First-principles data

According to DFT-r2SCAN, BaBe2AsP in I4mm has a volume of 19 Å³ per atom.
According to r2SCAN+rVV10, C18H16N2O2S2 in P-1 has an electrons per atom (filled shells, N 2p) of 3.7, a band centre from the valence band top (filled shells, N 2p) of -3.23 eV, an electrons per atom (filled shells, S 3p) of 3.8 and a band centre from the valence band top (filled shells, S 3p) of -2.92 eV.
At the r2SCAN+rVV10 level, Pr2SnI2 in P-3m1 shows a volume of 39 Å³ per atom.
According to DFT-r2SCAN, La2Co3RuP4 in P-4m2 has an interband ε2 (3 eV) of 12 and an interband ε2 (5 eV) of 9.8.